Computed values

compound & case & functional & remark & result \\
\hline
bare TiN(100) & tetrakis(dimethylamido)hafnium adsorbed on a full inhibitor layer of acetylacetone (enol) (bound by Hacac → C5H7O2* + ½ H2; 3.4 per nm²), less one molecule per cell,, 1.78 nm² cell & r2SCAN+rVV10 & not checked against measurements & E$_{ads}$ of the molecule (negative = bound) -0.80 eV \\
HfSiO$_4$ (amorphous) & one Ne atom, at one cell's lowest site, centred 2.74 Å from the nearest atom of the undisturbed glass, closest contact Ne to O 2.75 Å & r2SCAN on r2SCAN+rVV10 geometries & not checked against measurements; a learned potential made the glass & energy of solution from the gas phase (negative if energetically favourable) -0.03 eV \\
amorphous Si3N4 with 4.3 NH2 and 4.3 NH per nm² & reaction N-H* + HfCl4 → N-HfCl3* + HCl at a full inhibitor layer of HCOOH (bound by HCOOH + NH2* → CHO2* + NH3; 4.3 per nm²), less one molecule per cell,, 1.16 nm² cell, gas at 10 Pa & transition-state theory on r2SCAN+rVV10 & not checked against measurements; its edge-sharing tetrahedra may be unusually reactive; one patch of a glass that a learned potential made; the slab has a lower form; with estimated vibrations & base-10 logarithm of the per-site net rate in s⁻¹ at 150 °C, assuming no competing reactions -6.7; base-10 logarithm of the per-site net rate in s⁻¹ at 250 °C, assuming no competing reactions -2.5; base-10 logarithm of the per-site net rate in s⁻¹ at 350 °C, assuming no competing reactions -0.6 \\
m-HfO$_2$ & lithium substitutional on hafnium (LiHf), charge -2, spin 1/2, about C1 symmetry, nucleus: O with 1 Li at 1.93 Å and 2 Hf at 1.95 to 2.02 Å, 2.81 Å from the atom with the most spin & DD-PBE0 on HSE06 geometries & this charge is never the stable one & isotropic ¹⁷O HFCC -5.06 MHz; A$_{dip}$(¹⁷O) (A∥ = A$_{iso}$ + 2A_dip) -3.33 MHz; nuclear quadrupole coupling constant of ¹⁷O 1.40 MHz; net spin within the atom's Voronoi cell 0.018 electrons \\